Compound  System  Theory  Remark  Result
Si DB with Si_2O backbonding near the HfSiO$_{4}$/Si(001) interface  0.7 Å into the Si from interface 1, the upper (001) face of Si against HfSiO4, total charge 0, reaction: Si-H + HCl → Si-Cl + H2  r²SCAN + transition-state theory with a kT/h prefactor  one path at one site in one model; not checked against measurements  lg(k$_{f}$/s⁻¹), ZPE-corrected, at 125 °C 4.6; lg(k$_{f}$/s⁻¹), ZPE-corrected, at 400 °C 8.2
unsaturated bond on a Ge atom bonded to three O atoms, close to the interface of GeO$_{2}$ on Ge(001)  3.7 Å into the amorphous GeO2 from interface 2, total charge 0, reaction: Ge-H + HCl → Ge-Cl + H2  HISS + transition-state theory with a kT/h prefactor  one path at one site in one model; the reactants have a lower arrangement; not checked against measurements  lg(k$_{f}$/s⁻¹), ZPE-corrected, at 125 °C -20.0; lg(k$_{f}$/s⁻¹), ZPE-corrected, at 400 °C -6.3
O dangling bond on a single Si near the SiO$_{2}$/Si(001) interface (model 3)  5.3 Å into the amorphous SiO2 from interface 1, total charge 0, reaction: O-H → bare O + H on a nearby anion  RPBE + transition-state theory with a kT/h prefactor  one path at one site in one model; not checked against measurements  lg(k$_{f}$/s⁻¹), ZPE-corrected, at 125 °C -19.9; lg(k$_{f}$/s⁻¹), ZPE-corrected, at 400 °C -6.3; log10 of the ZPE-corrected reverse rate constant in s⁻¹ at 125 °C 9.3; log10 of the ZPE-corrected reverse rate constant in s⁻¹ at 400 °C 11.0
an O vacancy near the interface of monoclinic HfO2(001) on amorphous SiO2  6.0 Å into the amorphous SiO2 from interface 1, total charge 0, reaction: Si-Si + NH3 → Si-NH2 + H-Si  RPBE + transition-state theory with a kT/h prefactor  one path at one site in one model; not checked against measurements  lg(k$_{f}$/s⁻¹), ZPE-corrected, at 125 °C -9.0; lg(k$_{f}$/s⁻¹), ZPE-corrected, at 400 °C 0.2; log10 of the ZPE-corrected reverse rate constant in s⁻¹ at 125 °C -12.1; log10 of the ZPE-corrected reverse rate constant in s⁻¹ at 400 °C -1.7